* SrAuAg (P-6m2, No. 187): rSCAN (remark: doubtful: it includes the strain energy of another functional's geometry) E_f -0.55 eV/atom
* Ti2VRh9 (P-3m1, No. 164): DFT (PBEsol) E_f -0.57 eV/atom
* Mg2La2Pd (I4/mmm, No. 139): PET-OMAD-S (machine-learned potential) E_f -0.41 eV/atom
* KAgN2S6 (R3m, No. 160): PET-OMat-S (machine-learned potential) E_f 0.31 eV/atom
* TiNbSi2As2 (P4mm, No. 99): DFT (r2SCAN) E_f -0.67 eV/atom
* YInS2 (R3m, No. 160): DFT (PBEsol) E_f -1.43 eV/atom
* Cd5ZnSe2Te4 (P3m1, No. 156): SCAN+rVV10 E_f -0.50 eV/atom
* SrBa3S4 (P4/mmm, No. 123): PET-OMAD-S (machine-learned potential) E_f -2.12 eV/atom
* AuCu2SiS4 (I-42m): DFT (LDA) E_f -0.44 eV/atom
* ScInZnSe3 (Cmcm, No. 63): hybrid DFT (HSE06) E_f -1.15 eV/atom
* Hf2TaAl (P4/mmm, No. 123): DFT (PBEsol) E_f -0.16 eV/atom
* C3Si2 (I41/amd, No. 141): hybrid DFT (HSE06) E_f 0.69 eV/atom
* ScPt2Zn (I4/mmm): vdW-DF3-opt1 E_f -1.01 eV/atom
* AgSn4 (I4/mmm, No. 139): vdW-DF3-opt1 E_f 0.02 eV/atom
* Cs6OTe2 (Fm-3m): DFT (LDA) E_f -1.20 eV/atom
* ZnPt2In (Cmcm, No. 63): SevenNet-0 (machine-learned potential) E_f -0.47 eV/atom
* HgZnPb2Bi4 (I-4, No. 82): DFT (PBEsol) E_f 0.20 eV/atom
* TiNb2CN2 (P-3m1, No. 164): AM05 E_f -1.34 eV/atom
* Lu4SiGe3S4 (I-42m, No. 121): optB86b-vdW (remark: doubtful: it includes the strain energy of another functional's geometry) E_f -1.40 eV/atom
* KIF2 (P63/mmc, No. 194): PBEsol+D3(BJ) E_f -2.13 eV/atom
* Mg2Pt6C (Fm-3m, No. 225): DFT (PBEsol) E_f -0.45 eV/atom
* Zr3Ti3Sn2P (P-62m, No. 189): DFT (PBEsol) E_f -0.83 eV/atom
* GaAl4N2As3 (I-4m2): PET-OMAD-S (machine-learned potential) E_f -0.51 eV/atom
* NaGeH3 (P21/m): r2SCAN+D3(BJ)-ATM E_f -0.10 eV/atom
* LiBaBO3 (C2/m, No. 12): OFR2 E_f -2.60 eV/atom
* Ta2ZrTiN4 (P3m1, No. 156): hybrid DFT (HSE06) (remark: doubtful: it includes the strain energy of another functional's geometry) E_f -1.46 eV/atom
* MoNiGa (Imma, No. 74): PET-OMat-S (machine-learned potential) E_f -0.21 eV/atom
* Mo3Cu (Cmmm): mBEEF (remark: doubtful: it includes the strain energy of another functional's geometry) E_f 0.16 eV/atom
* PbCaF4 (I41/amd, No. 141): r2SCAN+rVV10+SOC E_f -3.35 eV/atom
* B4NPAs2 (Pm, No. 6): DFT (PBEsol) E_f -0.09 eV/atom
* Ga2Al4P3Bi3 (P-4m2, No. 115): DFT (PBEsol) E_f -0.10 eV/atom
* Mg2Zr2Au2AgZn (P-4m2, No. 115): rVV10 E_f -0.42 eV/atom